Computed values

According to r2SCAN meta-GGA, substitutional P on the Si site neighboring the O self-interstitial in low quartz (silica) (charge +1, C1 symmetry, local vibrational mode: the 2nd highest of 2, shared by the defect's P and O, in a phonon gap) (remark: its lab check passed, but had no case like this) has a change in harmonic vibrational frequency upon ¹⁸O labeling of the ¹⁶O atom of the defect of -17.3 1/cm and a harmonic ¹⁶O → ¹⁸O isotope shift for an O atom 1.47 Å from the defect O atom of -18.7 1/cm. According to r2SCAN meta-GGA, substitutional Si on the Hf site neighboring the H interstitial in monoclinic hafnia (#14) (charge -1, C1 symmetry, local vibrational mode: the 5th highest of 6, a bend or wag of H across its bond to Si) (remark: its lab check passed, but had no case like this) has an isotopic shift Δν in the harmonic approximation (³⁰Si relative to ²⁸Si at the Si atom of the defect) of -3.2 1/cm and a ¹⁶O → ¹⁸O isotope shift of the harmonic frequency for an O atom 1.63 Å from the defect Si atom of -21.4 1/cm. According to r2SCAN meta-GGA, substitutional Li on the Ga site neighboring substitutional N on the O site in beta-gallium(III) oxide (charge 0, at a 6-fold site of Ga and a 3-fold site of O, C1 symmetry, local vibrational mode: the only one, mainly a stretch of O-N) (remark: its lab check passed, but had no case like this) has a ν_harm(¹⁵N) − ν_harm(¹⁴N) for isotopic substitution of the defect N of -20.0 1/cm and a ¹⁶O → ¹⁸O isotope shift of the harmonic frequency for an O atom 1.37 Å from the defect N atom of -25.3 1/cm. At the r2SCAN meta-GGA level, substitutional Al on the Si site neighboring the H interstitial in sinoite (disilicon dinitride oxide) (charge 0, C1 symmetry, local vibrational mode: the highest of 2, mainly a stretch of N-H) shows a change in harmonic wavenumber upon deuteration at the defect's H site of -892.8 1/cm, a harmonic H/D frequency ratio with the defect's H replaced by D of 1.371 and a harmonic wavenumber shift Δν for ¹⁵N-for-¹⁴N substitution at one nitrogen atom 1.03 Å from the defect's hydrogen of -6.9 1/cm. At the r2SCAN meta-GGA level, substitutional Ge on the Si site neighboring the H interstitial in beta-silicon nitride (#176) (charge +1, C1 symmetry, local vibrational mode: the 4th highest of 4, mostly of atoms other than the defect's H, in a phonon gap) (remark: its lab check passed, but had no case like this) shows a change in harmonic wavenumber upon deuteration at the defect's H site of -14.4 1/cm, a harmonic H/D frequency ratio with the defect's H replaced by D of 1.019 and a harmonic wavenumber shift Δν for ¹⁵N-for-¹⁴N substitution at one nitrogen atom 1.07 Å from the defect's hydrogen of -17.5 1/cm. At the r2SCAN meta-GGA level, Si on Hf's site next to interstitial H in HfZrO4 (Pc) (polar orthorhombic phase, Hf and Zr in alternate (001) planes, charge -1, C1 symmetry, local vibrational mode: the 4th highest of 6, a bend or wag of H across its bond to Si) (remark: its lab check passed, but had no case like this) shows an isotopic shift Δν in the harmonic approximation (³⁰Si relative to ²⁸Si at the Si atom of the defect) of -5.1 1/cm and a ¹⁶O → ¹⁸O isotope shift of the harmonic frequency for an O atom 1.64 Å from the defect Si atom of -18.3 1/cm. According to r2SCAN meta-GGA, the F interstitial neighboring the H interstitial in monoclinic zirconium dioxide (#14) (charge 0, C1 symmetry, local vibrational mode: the highest of 2, mainly a stretch of O-H) (remark: the structure may be metastable in r2SCAN) has a change in harmonic wavenumber upon deuteration at the defect's H site of -982.8 1/cm, a harmonic H/D frequency ratio with the defect's H replaced by D of 1.375 and a ¹⁶O → ¹⁸O isotope shift of the harmonic frequency for an O atom 0.97 Å from the defect H atom of -11.2 1/cm. According to r2SCAN meta-GGA, a substitutional C dopant neighboring a substitutional Pt dopant in diamond cubic silicon (#227) (charge 0, C3v symmetry, local vibrational mode: the highest of 2, 2-fold degenerate) has a harmonic isotope shift ν(¹³C) − ν(¹²C) for substitution of the defect C atom of -18.9 1/cm. At the r2SCAN meta-GGA level, the C self-interstitial in 4H-silicon carbide (#186) (4H polytype, charge 0, Cs symmetry, local vibrational mode: the highest of 4, mainly a stretch of C-C) (remark: the ground state's spin is unsure) shows a harmonic isotope shift ν(¹³C) − ν(¹²C) for substitution of the defect C atom of -27.1 1/cm and a change in harmonic wavenumber when one carbon-12 atom 1.36 Å from the defect's carbon is replaced by carbon-13 of -29.5 1/cm. According to r2SCAN meta-GGA, interstitial H next to interstitial O in zinc-blende SiGe (F-43m) (an ordered alloy, charge -1, Cs symmetry, local vibrational mode: the 4th highest of 8, a bend or wag of H across its bond to Si) has a change in harmonic wavenumber upon deuteration at the defect's H site of -216.7 1/cm, a harmonic H/D frequency ratio with the defect's H replaced by D of 1.380 and a Δω_harm (²⁸Si→³⁰Si, one Si at 1.60 Å from defect H) of -0.7 1/cm. At the r2SCAN meta-GGA level, substitutional Si on the Ga site neighboring an In vacancy defect in InGaZnO₄ (IGZO) (#10) (Ga and Zn ordered in rows, charge -2, C1 symmetry, local vibrational mode: the highest of 4, mainly a stretch of O-Si) (remark: its lab check passed, but had no case like this) shows an isotopic shift Δν in the harmonic approximation (³⁰Si relative to ²⁸Si at the Si atom of the defect) of -8.8 1/cm and a ¹⁶O → ¹⁸O isotope shift of the harmonic frequency for an O atom 1.63 Å from the defect Si atom of -33.6 1/cm. At the r2SCAN meta-GGA level, the H interstitial neighboring the H interstitial in cuprite copper(I) oxide (charge 0, C1 symmetry, local vibrational mode: the highest of 6 found about its light atoms, mainly a stretch of O-H) (remark: the structure may be metastable in r2SCAN; the defect has a further local mode, which wasn't calculated) shows a change in harmonic vibrational wavenumber upon substituting deuterium for both hydrogen atoms in the defect of -917.1 1/cm, a harmonic isotopic frequency ratio ω_H/ω_D (D substituted at both H sites of the defect) of 1.374 and a ¹⁶O → ¹⁸O isotope shift of the harmonic frequency for an O atom 0.98 Å from the defect H atom of -11.1 1/cm. According to r2SCAN meta-GGA, substitutional B on the Al site neighboring substitutional O on the N site in wurtzite aluminum nitride (#186) (charge +1, Cs symmetry, local vibrational mode: the highest of 2) has a ¹¹B→¹⁰B isotope shift of the harmonic frequency for the defect's B atom of 27.6 1/cm. At the r2SCAN meta-GGA level, a Ga vacancy defect neighboring the H interstitial in wurtzite gallium nitride (charge -2, Cs symmetry, local vibrational mode: the 2nd highest of 4, a bend or wag of H across its bond to N) shows a harmonic wavenumber shift Δν for ¹⁵N-for-¹⁴N substitution at one nitrogen atom 1.03 Å from the defect's hydrogen of -2.8 1/cm. At the r2SCAN meta-GGA level, substitutional O on the Se site neighboring a W vacancy defect in 2H-tungsten diselenide (2H polytype, at the measured lattice, charge 0, Cs symmetry, local vibrational mode: the 2nd highest of 4, an asymmetric W-O-W stretch) (remark: the ground state's spin is unsure) shows a change in harmonic vibrational frequency upon ¹⁸O labeling of the ¹⁶O atom of the defect of -24.4 1/cm. At the r2SCAN meta-GGA level, substitutional C on the P site neighboring substitutional S on the P site in ZB indium phosphide (charge 0, Cs symmetry, local vibrational mode: the 3rd highest of 3, mainly a stretch of In-C) shows a harmonic isotope shift ν(¹³C) − ν(¹²C) for substitution of the defect C atom of -19.0 1/cm. According to r2SCAN meta-GGA, interstitial H next to interstitial H in cubic BAs (F-43m) (charge 0, C3v symmetry, local vibrational mode: the 3rd highest of 6, a bend or wag of H across its bond to B, 2-fold degenerate) (remark: the cell may be too small) has a change in harmonic vibrational wavenumber upon substituting deuterium for both hydrogen atoms in the defect of -321.7 1/cm and a harmonic isotopic frequency ratio ω_H/ω_D (D substituted at both H sites of the defect) of 1.393. According to r2SCAN meta-GGA, substitutional B on the Be site neighboring the H interstitial in wurtzite beryllium oxide (charge -2, C1 symmetry, local vibrational mode: the 2nd highest of 3, a bend or wag of H across its bond to B) has a ¹⁶O → ¹⁸O isotope shift of the harmonic frequency for an O atom 1.57 Å from the defect B atom of -2.6 1/cm. According to r2SCAN meta-GGA, substitutional C on the S site neighboring substitutional Cl on the S site in 2H-molybdenum disulphide (#194) (2H polytype, at the measured lattice, charge -1, C3v symmetry, local vibrational mode: the highest of 2, 2-fold degenerate) has a harmonic isotope shift ν(¹³C) − ν(¹²C) for substitution of the defect C atom of -23.8 1/cm. At the r2SCAN meta-GGA level, substitutional Cu on the Zn site neighboring the H interstitial in wurtzite zinc oxide (charge 0, Cs symmetry, local vibrational mode: the 3rd highest of 4, a bend or wag of H across its bond to O) shows a ¹⁶O → ¹⁸O isotope shift of the harmonic frequency for an O atom 0.99 Å from the defect H atom of -3.3 1/cm. At the r2SCAN meta-GGA level, substitutional B on the Mg site neighboring substitutional B on the Mg site in MgO (magnesium oxide) (#225) (charge 0, C2 symmetry, local vibrational mode: the 5th highest of 6) (remark: its lab check passed, but had no case like this; the structure may be metastable in r2SCAN; may lie within the host's longitudinal optical band) shows an isotopic shift of the harmonic frequency on replacing both ¹¹B atoms of the defect with ¹⁰B of 17.4 1/cm. According to r2SCAN meta-GGA, substitutional C on the O site neighboring substitutional Ge on the Al site in alpha-aluminum oxide (#167) (charge -1, C1 symmetry, local vibrational mode: the 2nd highest of 2) (remark: its lab check passed, but had no case like this) has a harmonic isotope shift ν(¹³C) − ν(¹²C) for substitution of the defect C atom of -28.3 1/cm. According to r2SCAN meta-GGA, substitutional Al on the La site in hexagonal lanthana (charge 0, C3 but nearly C3v symmetry, local vibrational mode: the 2nd highest of 3, mostly of atoms other than the defect's Al) (remark: its lab check passed, but had no case like this) has a ¹⁶O → ¹⁸O isotope shift of the harmonic frequency for an O atom 1.81 Å from the defect Al atom of -12.7 1/cm. At the r2SCAN meta-GGA level, a N-on-B antisite neighboring the H interstitial in hexagonal boron nitride (at the measured lattice, charge +1, C3v symmetry, local vibrational mode: the only one, mainly a stretch of N-H) shows a change in harmonic wavenumber upon deuteration at the defect's H site of -759.4 1/cm, a harmonic H/D frequency ratio with the defect's H replaced by D of 1.354 and a ν_harm(¹⁵N) − ν_harm(¹⁴N) for isotopic substitution of the defect N of -7.9 1/cm.